| Crystal | Symmetry | Theory | Calculated minimum direct band gap [eV] |
|---|---|---|---|
| BrCs2N3 | P4/mbm | HSEsol | 5.136 |